Computed values

With r²SCAN, we obtain for Al and Fe on each other's sites in Fe3Co4Al [P4/mmm] (charge: 0) a formation energy of a close antisite pair of -0.06 eV. Calculations on Se and V on each other's sites in vanadium monoselenide (VSe) [P6_3/mmc] (charge: 0) with r²SCAN (remark: ends as another defect, in which an exchanged atom lies far from the site that it was given) yield a formation energy of a close antisite pair of 8.61 eV. With r²SCAN, we obtain for In and Ti on each other's sites in indium titanate (In2TiO5) [Pnma] (charge: 0) a formation energy of a close antisite pair of 1.86 eV. Calculations on Mn and Zn on each other's sites in antiperovskite Mn3ZnN [Pm-3m] (charge: 0) with r²SCAN yield a formation energy of a close antisite pair of 1.77 eV. With r²SCAN, we obtain for Cu and Mg on each other's sites in MgCuP [Pnma] (charge: 0) a formation energy of a close antisite pair of 1.22 eV. With r²SCAN, we obtain for K and Zn on each other's sites in KZn4P3 [R-3m] (charge: 0) (remark: ends as another defect, in which an exchanged atom lies far from the site that it was given) a formation energy of a close antisite pair of 1.78 eV. Calculations on Na and Zn on each other's sites in Na2ZnS2 [Ibam] (charge: 0) with r²SCAN yield a formation energy of a close antisite pair of 1.66 eV. Calculations on Ca and Sn on each other's sites in antiperovskite Ca3SnO [Pm-3m] (charge: 0) with r²SCAN (remark: ends as another defect, in which an exchanged atom lies far from the site that it was given) yield a formation energy of a close antisite pair of 7.28 eV. Calculations on Cu and Sr on each other's sites in orthorhombic SrCuO2 (charge: 0) with r²SCAN (remark: ends as another defect, in which an exchanged atom lies far from the site that it was given) yield a formation energy of a close antisite pair of 3.08 eV. Calculations on Cd and Cu on each other's sites in stannite copper cadmium tin sulfide [I-42m] (charge: 0) with r²SCAN yield a formation energy of a close antisite pair of 0.26 eV. With r²SCAN, we obtain for Rh and Ti on each other's sites in Ti2Rh [I4/mmm] (charge: 0) a formation energy of a close antisite pair of 1.86 eV. With r²SCAN, we obtain for In and V on each other's sites in wolframite-type indium vanadate [P2/c] (charge: 0) a formation energy of a close antisite pair of 1.39 eV. Calculations on Ge and Si on each other's sites in Ti2Ge3Si [Pmma] (charge: 0) with r²SCAN yield a formation energy of a close antisite pair of -0.08 eV. With r²SCAN+rVV10, we obtain for Cd and Cu on each other's sites in Cu2CdGeTe4 [I-42m] (charge: 0) a formation energy of a close antisite pair of 0.26 eV. With r²SCAN, we obtain for Al and Pd on each other's sites in Ti6PdAl3 [P2_1/m] (charge: 0) a formation energy of a close antisite pair of -0.11 eV. Calculations on La and Pd on each other's sites in La7Pd3 [P6_3mc] (charge: 0) with r²SCAN (remark: ends as another defect, in which an exchanged atom lies far from the site that it was given) yield a formation energy of a close antisite pair of 1.82 eV.